DFT results

[PBE0-D3(BJ) on r2SCAN+rVV10 geometries] Y₂Si₂O₇ (amorphous), reaction Si-O + H2O → Si-OH + H-O of one molecule with one Si-O bond, scission of one typical 1.62 Å bond, first shell of attacked Si: 4 O, of departing O: 1 Si + 2 Y, O-centered angles involving this bond 96° and 122° (remark: a learned potential made the glass): calculated HOMO–LUMO gap at Γ of the initial molecule-free cell = 6.87 eV
[PBE0-D3(BJ) on r2SCAN+rVV10 geometries] densified SiO₂ glass, reaction Si-O + HF → Si-F + H-O of one molecule with one Si-O bond, single typical site: bond length 1.63 Å, Si under attack with 4 O neighbors, departing O with 2 Si neighbors and a bond angle of 131° (remark: the glass is a bond-switching model; the highest of 2 saddles): calculated transition-state band gap at Γ = 8.16 eV
[PBE0-D3(BJ) on r2SCAN+rVV10 geometries] HfAl₂O₅ (amorphous), reaction Hf-O + H2O → Hf-OH + H-O of one molecule with one Hf-O bond, at one 3.89 Å bond picked for a low transition state and for a low product, with the attacked Hf bonded to 6 O, and the leaving O to 1 Al and 2 Hf at angles of 64°, 67° and 134° to the bond (remark: a learned potential made the glass; the molecule falls apart with next to no barrier; the attacked bond doesn't fully break): calculated Γ-point band gap of the product supercell = 6.52 eV
[PBE0-D3(BJ) on r2SCAN+rVV10 geometries] amorphous LaAlO3, reaction La-O + HF → La-F + H-O of one molecule with one La-O bond, at one 2.53 Å bond picked for a low transition state, with the attacked La bonded to 6 O, and the leaving O to 1 Al and 3 La at angles of 96°, 98° and 174° to the bond (remark: a learned potential made the glass): calculated HOMO–LUMO gap at Γ of the initial molecule-free cell = 6.00 eV
[PBE0-D3(BJ) on r2SCAN+rVV10 geometries] Hf₂Si₂O₅N₂ (amorphous), reaction Si-N + H2O → Si-OH + H-N of one molecule with one Si-N bond, cleavage of one 1.69 Å bond selected for a low-lying TS, attacked Si coordinated to 3 O and 1 N, departing N to 1 Si and 3 Hf at 95°, 97° and 138° relative to the cleaved bond (remark: a learned potential made the glass; the attacked bond doesn't fully break): calculated transition-state band gap at Γ = 4.95 eV, calculated Γ-point band gap of the product supercell = 5.00 eV
[PBE0-D3(BJ) on r2SCAN+rVV10 geometries] hydrogenated a-SiC containing 42 atom % H (Si₄₀C₄₄H₆₀ supercell), reaction Si-Si + HCl → Si-Cl + H-Si of one molecule with one Si-Si bond, single reaction site chosen for low E_TS, 2.4 Å bond, first shell of attacked Si: 3 C and 1 Si, of leaving Si: 3 C and 1 Si, θ at the leaving atom = 96°, 101° and 118° relative to the bond (remark: the glass is a bond-switching model): calculated HOMO–LUMO gap at Γ of the initial molecule-free cell = 4.32 eV, calculated supercell band gap at Γ with the unreacted molecule nearby = 4.32 eV, calculated transition-state band gap at Γ = 4.33 eV, calculated Γ-point band gap of the product supercell = 4.23 eV
[PBE0-D3(BJ) on r2SCAN+rVV10 geometries] amorphous organosilicate dielectric (SiCOH) averaging 0.33 methyl groups per silicon atom (simulated as Si₃₀C₁₀O₅₅H₃₀), reaction Si-O + HF → Si-F + H-O of one molecule with one Si-O bond, single typical site: bond length 1.62 Å, Si under attack with 4 O neighbors, departing O with 2 Si neighbors and a bond angle of 132° (remark: the glass is a bond-switching model; the highest of 2 saddles): calculated transition-state band gap at Γ = 7.91 eV
[r2SCAN+rVV10] Si₅₂N₅₆H₁₆ model of Si-rich a-SiN:H with 13% hydrogen content, reaction Si-Si + H2O → Si-OH + H-Si of one molecule with one Si-Si bond, one typical bond, r = 2.5 Å, attacked Si with CN_N = 3 and CN_Si = 1, leaving Si with CN_N = 3 and CN_Si = 1, leaving-atom angles to the bond 81°/109°/133° (remark: the glass is a bond-switching model): calculated HOMO–LUMO gap at Γ of the initial molecule-free cell = 2.65 eV, calculated supercell band gap at Γ with the unreacted molecule nearby = 2.66 eV
[PBE0-D3(BJ) on r2SCAN+rVV10 geometries] SiN:H (amorphous, H content 20 at.%, model Si₄₄N₆₂H₂₆), reaction Si-N + HF → Si-F + H-N of one molecule with one Si-N bond, one representative bond, d(Si–N) = 1.76 Å, forming ∠Si–N–Si = 120° and 122°, attacked Si bound to 4 N, leaving N to 3 Si (remark: the glass is a bond-switching model): calculated HOMO–LUMO gap at Γ of the initial molecule-free cell = 6.19 eV, calculated supercell band gap at Γ with the unreacted molecule nearby = 6.14 eV
[PBE0-D3(BJ) on r2SCAN+rVV10 geometries] BPSG with an atomic ratio B:P:Si = 3:2:14 (modeled as Si₂₈B₆P₄O₇₅), reaction P-O + H2O → P-OH + H-O of one molecule with one P-O bond, attack at P 4-fold coordinated by O, leaving O linked to 1 P and 1 Si with a 122° bond angle, one 1.58 Å bond chosen for low product energy (remark: the glass is a bond-switching model): calculated HOMO–LUMO gap at Γ of the initial molecule-free cell = 7.63 eV, calculated supercell band gap at Γ with the unreacted molecule nearby = 7.70 eV, calculated transition-state band gap at Γ = 7.35 eV, calculated Γ-point band gap of the product supercell = 7.53 eV
[PBE0-D3(BJ) on r2SCAN+rVV10 geometries] Si₃₆N₂₂C₂₈H₅₄ model of a-SiCN:H at 39 at% H, reaction Si-CH3 + H2O → Si-OH + CH4 of one molecule with one Si-CH3 bond, at one 1.85 Å Si–C linkage selected for a low-energy final state, target Si bonded to 2 N and 2 C, leaving C to 3 H and 1 Si, with Si–C–X angles of 108°, 110° and 114° (remark: the glass is a bond-switching model): calculated HOMO–LUMO gap at Γ of the initial molecule-free cell = 5.67 eV, calculated supercell band gap at Γ with the unreacted molecule nearby = 5.70 eV, calculated transition-state band gap at Γ = 5.56 eV, calculated Γ-point band gap of the product supercell = 5.67 eV
[PBE0-D3(BJ) on r2SCAN+rVV10 geometries] In₂O₃ (amorphous), reaction In-O + HF → In-F + H-O of one molecule with one In-O bond, one typical site: 2.18 Å bond, attacked In with 6 O neighbors, leaving O with 4 In neighbors, angles to the bond 102°, 104° and 128° (remark: a learned potential made the glass; the molecule falls apart with no barrier): calculated Γ-point band gap of the product supercell = 2.67 eV
[PBE0-D3(BJ) on r2SCAN+rVV10 geometries] Si₄₆N₃₂C₂₆H₂₈ model of a-SiCN:H at 21 at% H, reaction Si-N + NH3 → Si-NH2 + H-N of one molecule with one Si-N bond, one site selected as typical, initial bond length 1.81 Å, attacked Si linked to 3 N and 1 C, leaving-group N to 3 Si at 113° and 121° to the bond being broken (remark: the glass is a bond-switching model; this glass's gap and easiest reactions may be those of defects; the search may have missed a lower form): calculated transition-state band gap at Γ = 4.28 eV
[PBE0-D3(BJ) on r2SCAN+rVV10 geometries] amorphous SiOCN containing 11 atomic percent hydrogen (modeled as Si₄₀O₄₀N₁₈C₁₀H₁₄), reaction Si-N + H2O → Si-OH + H-N of one molecule with one Si-N bond, for one 1.73 Å Si–N bond chosen for a low-energy transition state, attacked Si bonded to 2 O, 1 N and 1 C, leaving N bonded to 3 Si at 107° and 135° to that bond (remark: the glass is a bond-switching model; the attacked bond doesn't fully break): calculated transition-state band gap at Γ = 6.53 eV, calculated Γ-point band gap of the product supercell = 6.62 eV
[r2SCAN+rVV10] Zr₂Al₂O₇ (amorphous), reaction Al-O + NH3 → Al-NH2 + H-O of one molecule with one Al-O bond, scission of one typical 1.78 Å bond, first shell of attacked Al: 5 O, of departing O: 2 Al + 1 Zr, O-centered angles involving this bond 95° and 136° (remark: a learned potential made the glass; the attacked bond doesn't fully break): calculated transition-state band gap at Γ = 4.08 eV, calculated Γ-point band gap of the product supercell = 4.11 eV
[PBE0-D3(BJ) on r2SCAN+rVV10 geometries] amorphous Si4O5N2, reaction Si-O + NH3 → Si-NH2 + H-O of one molecule with one Si-O bond, at one 1.61 Å bond picked as typical, with the attacked Si bonded to 3 O and 1 N, and the leaving O to 2 Si at an angle of 149° to the bond (remark: a learned potential made the glass): calculated HOMO–LUMO gap at Γ of the initial molecule-free cell = 6.73 eV, calculated supercell band gap at Γ with the unreacted molecule nearby = 6.65 eV, calculated transition-state band gap at Γ = 6.11 eV, calculated Γ-point band gap of the product supercell = 6.59 eV
[PBE0-D3(BJ) on r2SCAN+rVV10 geometries] amorphous SiBCN containing 8 atomic percent hydrogen (modeled as Si₂₈B₂₄N₅₄C₈H₁₀), reaction Si-C + H2 → Si-H + H-C of one molecule with one Si-C bond, for a single 1.82 Å bond selected for its low transition-state energy, attacked Si coordinated by 3 N and 1 C, leaving C by 1 B and 2 Si at 106° and 133° to that bond (remark: the glass is a bond-switching model; this glass's gap and easiest reactions may be those of defects): calculated HOMO–LUMO gap at Γ of the initial molecule-free cell = 3.95 eV, calculated supercell band gap at Γ with the unreacted molecule nearby = 3.96 eV
[PBE0-D3(BJ) on r2SCAN+rVV10 geometries] amorphous Al2O3, reaction Al-O + H2O → Al-OH + H-O of one molecule with one Al-O bond, at one 1.79 Å bond picked as typical, with the attacked Al bonded to 4 O, and the leaving O to 3 Al at angles of 125° and 134° to the bond (remark: a learned potential made the glass; the attacked bond doesn't fully break): calculated transition-state band gap at Γ = 6.14 eV, calculated Γ-point band gap of the product supercell = 6.19 eV
[PBE0-D3(BJ) on r2SCAN+rVV10 geometries] hydrogen-free silicon oxycarbide glass with 9 atomic percent carbon (simulated as Si₄₂C₁₀O₆₄), reaction Si-C + NH3 → Si-NH2 + H-C of one molecule with one Si-C bond, at one 1.96 Å bond picked for a low product, with the attacked Si bonded to 3 O and 1 C, and the leaving C to 4 Si at angles of 105°, 106° and 127° to the bond (remark: the glass is a bond-switching model; the highest of 3 saddles; a higher saddle may lie on the way): calculated transition-state band gap at Γ = 5.19 eV
[PBE0-D3(BJ) on r2SCAN+rVV10 geometries] amorphous organosilicate dielectric (SiCOH) averaging 0.67 methyl groups per silicon atom (simulated as Si₂₇C₁₈O₄₅H₅₄), reaction Si-CH3 + HBr → Si-Br + CH4 of one molecule with one Si-CH3 bond, scission of a representative 1.85 Å bond, with 3 O and 1 C around the attacked silicon and 3 H and 1 Si around the leaving carbon, whose other bonds lie 108°, 112° and 113° from it (remark: the glass is a bond-switching model): calculated HOMO–LUMO gap at Γ of the initial molecule-free cell = 7.91 eV, calculated supercell band gap at Γ with the unreacted molecule nearby = 7.66 eV, calculated Γ-point band gap of the product supercell = 7.61 eV
[PBE0-D3(BJ) on r2SCAN+rVV10 geometries] borosilicate glass with four B to 15 Si (modelled as Si30B8O72), reaction B-O + H2O → B-OH + H-O of one molecule with one B-O bond, at one 1.36 Å bond picked as typical, with the attacked B bonded to 3 O, and the leaving O to 1 B and 1 Si at an angle of 150° to the bond (remark: the glass is a bond-switching model): calculated HOMO–LUMO gap at Γ of the initial molecule-free cell = 8.24 eV, calculated supercell band gap at Γ with the unreacted molecule nearby = 8.01 eV, calculated transition-state band gap at Γ = 8.09 eV, calculated Γ-point band gap of the product supercell = 8.28 eV
[PBE0-D3(BJ) on r2SCAN+rVV10 geometries] Si₃N₄ (amorphous), reaction Si-N + HF → Si-F + H-N of one molecule with one Si-N bond, for cleavage of one 1.78 Å bond selected for a low transition-state energy, where the attacked Si has 4 N neighbors and the departing N has 3 Si neighbors, with angles of 116° and 125° to the bond at that N (remark: a learned potential made the glass): calculated HOMO–LUMO gap at Γ of the initial molecule-free cell = 4.89 eV, calculated supercell band gap at Γ with the unreacted molecule nearby = 4.80 eV
[PBE0-D3(BJ) on r2SCAN+rVV10 geometries] ZrO₂ (amorphous), reaction Zr-O + H2 → Zr-H + H-O of one molecule with one Zr-O bond, attack on the Zr of an ZrO7 unit at one 2.01 Å bond chosen for a low saddle point, leaving O shared by 2 Zr with a bridging angle of 150° (remark: a learned potential made the glass; the attacked bond doesn't fully break): calculated transition-state band gap at Γ = 5.43 eV, calculated Γ-point band gap of the product supercell = 5.22 eV
[PBE0-D3(BJ) on r2SCAN+rVV10 geometries] Al₂SiO₅ (amorphous), reaction Si-O + H2O → Si-OH + H-O of one molecule with one Si-O bond, at one 1.61 Å bond between the attacked Si (bonded to 4 O) and the leaving O (bonded to 1 Si and 1 Al, bond angle 122°), selected for its low transition state (remark: a learned potential made the glass): calculated HOMO–LUMO gap at Γ of the initial molecule-free cell = 6.51 eV, calculated supercell band gap at Γ with the unreacted molecule nearby = 6.45 eV
[PBE0-D3(BJ) on r2SCAN+rVV10 geometries] CH₂-bridged OSG (SiCOH) with CH₂ at 25% of the bridging sites (modeled as Si₃₂C₁₆O₄₈H₃₂), reaction Si-C + NH3 → Si-NH2 + H-C of one molecule with one Si-C bond, at one 1.88 Å Si–C linkage selected for a low-energy saddle point, target Si bonded to 1 O and 3 C, leaving C to 2 H and 2 Si, with Si–C–X angles of 103°, 112° and 120° (remark: the glass is a bond-switching model): calculated HOMO–LUMO gap at Γ of the initial molecule-free cell = 7.13 eV, calculated supercell band gap at Γ with the unreacted molecule nearby = 6.01 eV, calculated transition-state band gap at Γ = 4.62 eV, calculated Γ-point band gap of the product supercell = 6.66 eV